Q: What does PBEsol give for NbO₁₄TaY₆ [No. 5]?
A: The static ε_r is 25.

Task: estimate the PBEsol result for KO₃Zr [No. 12].
Answer: static ε_r 13

Q: What does PBEsol give for Li4TeSeO8 [P2221]?
A: The static ε_r is 10.

Task: estimate the PBEsol result for CaCd₂O₄Sn [No. 25].
Answer: static ε_r 12

Q: What does PBEsol give for Al₂SnTe [No. 122] (remark: doubtful)?
A: The static ε_r is 16.

Task: estimate the PBEsol result for Cs₂F₆Sn [No. 225].
Answer: static ε_r 7

Q: What does PBEsol give for Al₂In₂N₇Sc₃ [No. 166] (remark: doubtful)?
A: The static ε_r is 37.

Task: estimate the PBEsol result for GaIn₂N₄Sc [No. 6] (remark: doubtful).
Answer: static ε_r 13

Task: estimate the r²SCAN result for LiGaO2 [R3m].
Answer: static ε_r 9
Measurements on LiGaO2 (Pna21) find a static permittivity of 8.5 (for longitudinal-wave transducer element).

Task: estimate the r²SCAN result for Ge₂O₈SiSn [No. 10].
Answer: static ε_r 12

Q: What does PBEsol give for LaNa₂S₃SbTe [No. 6]?
A: The static ε_r is 35.

Task: estimate the PBEsol result for Br₆CaKNaSr [No. 146].
Answer: static ε_r 6

Q: What does PBEsol give for Al₅As₂P₂Sb [No. 44] (remark: doubtful)?
A: The static ε_r is 12.

Q: What does PBEsol give for Al₂GeO₆Si [No. 157]?
A: The static ε_r is 8.

Q: What does PBEsol give for RbK2NbO4 [I-42m]?
A: The static ε_r is 6.

Q: What does PBEsol give for Al₃As₂GaSb₂ [No. 6] (remark: doubtful)?
A: The static ε_r is 14.

Q: What does r2SCAN+D3(BJ)-ATM give for O₈V₂Zn₃ [No. 166]?
A: The static ε_r is 12.

Q: What does r²SCAN give for La₇LuO₂₈Si₈ [No. 1]?
A: The static ε_r is 12.

Task: estimate the r²SCAN result for H₄LiNa₃Se₄ [No. 3].
Answer: static ε_r 5

Q: What does PBEsol give for Li₂MgSSiTe₃ [No. 8]?
A: The static ε_r is 9.

Q: What does PBEsol give for Br₂Cl₂F₂K₂Si [No. 69]?
A: The static ε_r is 7.

Task: estimate the PBEsol result for Al₄As₂NP [No. 121] (remark: doubtful).
Answer: static ε_r 13

Q: What does PBEsol give for Cl₃INa₂Sn [No. 38] (remark: doubtful)?
A: The static ε_r is 13.

Q: What does PBEsol give for AsNaO₄Zn [No. 82]?
A: The static ε_r is 7.

Q: What does PBEsol give for LaYScAlO6 [R3]?
A: The static ε_r is 22.

Task: estimate the PBEsol result for Ag₃Al₄CuO₈ [No. 166].
Answer: static ε_r 11

Task: estimate the PBEsol result for Ca4Po3Te [Pm-3m] (remark: doubtful).
Answer: static ε_r 13

Task: estimate the PBEsol result for Au₄CsO₄Rb₃ [No. 44].
Answer: static ε_r 7

Q: What does PBEsol give for CdPb₂Se₂Te [No. 164] (remark: doubtful)?
A: The static ε_r is 94.

Task: estimate the PBEsol result for RbSnSe2S [P-1].
Answer: static ε_r 13

Task: estimate the PBEsol result for AsCd₂P₃Si₂ [No. 5] (remark: doubtful).
Answer: static ε_r 14

Q: What does SOGGA give for F₆HgRbSc [No. 149]?
A: The static ε_r is 8.